DFT-r2SCAN run on monoclinic MgZn2O3 (space group Pm), Al substitutional on Zn (site 4 of 4), 1-in-16 replacement finished: lattice parameter a = 5.557 Å, unit-cell parameter b = 3.231 Å, unit cell dimension c = 7.886 Å, ⟨d_NN⟩ (dopant site, 4-fold coordination) = 1.792 Å, change in average atomic volume = 0.002 %
r²SCAN+D3(BJ) run on monoclinic Ag3Al (space group C2/c), (001)-oriented surface, slab thickness = 4.7 Å finished: DOS within ~0.2 eV of E_F = 0.387 states/eV per atom
HISS run on Sr2FeNbO6 (space group P21/c), (010) surface, 8.3 Å film (remark: not the ground state) finished: calculated band-gap energy = 3.5 eV [expt.: bulk Sr2FeNbO6 (cubic double perovskite, Fm-3m): band gap = 2.06 eV]
DFT-PBEsol run on rhombohedral RhCo4 (space group R-3m), (0001)-oriented surface, slab thickness = 10.1 Å finished: electron work function = 5.0 eV
r²SCAN+SOC run on ZrIn2Al (space group I4/mmm), Zn substituting for Al, 1 in 9 finished: DOS within ~0.4 eV of E_F = 0.357 states/eV per atom
PET-OMat-S (machine-learned potential) run on Li2TlMnBr6 (space group P-1), neutral Br vacancy (site 3 of 3), 30-atom cell, from the pure elements finished: formation energy E_f = 0.8 eV
TM run on monoclinic Ta2PtPd4 (space group C2/m), (100)-oriented surface, slab thickness = 8.9 Å finished: electron work function = 4.5 eV
TM run on cubic CaRh3O4 (space group Pm-3n), neutral missing O atom, 32 atoms/cell (remark: doubtful: the average over energy may be far from the value at the Fermi level itself, and can even change the other way) finished: DOS within ~0.4 eV of E_F = 0.841 states/eV per atom
r²SCAN+D3(BJ) run on MgHg3ZnTe5 (space group R3m), (11-20) surface, 9.1 Å film finished: VBM depth below vacuum = 5.3 eV
DFT-HSE06 run on trigonal NbW3Se5Te3 (space group P3m1), N substitutional on Se (site 3 of 5), 1-in-15 replacement finished: DOS within ~0.4 eV of E_F = 0.264 states/eV per atom
DFT-HSE06 run on rhombohedral Zn4SSe2Te (space group R3m), (11-20)-oriented surface, slab thickness = 10.0 Å finished: electron affinity (EA) = 3.4 eV
BEEF-vdW run on monoclinic TlInCl6 (space group C2) finished: CBM effective mass = 0.89 m_e
DFT-PBEsol run on Al2O3 (space group Pbcn), Pb substituting for Al, 1 in 16 (remark: doubtful: the cell isn't fully relaxed) finished: M_tot per cell = 0.926 μ_B, largest single-site spin moment (m_max) = 0.188 μ_B
r²SCAN+SOC run on tetragonal IrCu2Al3 (space group P4/mmm), neutral Al on the Ir site, 24 atoms/cell finished: DOS within ~0.4 eV of E_F = 0.251 states/eV per atom
DFT-PBEsol run on monoclinic W5Mo7 (space group C2/m) (remark: doubtful) finished: DOS within ~0.4 eV of E_F = 0.551 states/eV per atom
DFT-r2SCAN run on AuCuSi (space group F-43m), (110) surface, 6.1 Å film finished: average nearest-neighbor distance ⟨d_NN⟩ = 2.431 Å, film thickness measured between the outermost atomic centers = 4.223 Å, shortest interatomic distance = 2.380 Å